Calculated properties

According to r²SCAN, YRu3B2 [P6/mmm] has an enthalpy of formation of -0.51 eV per atom.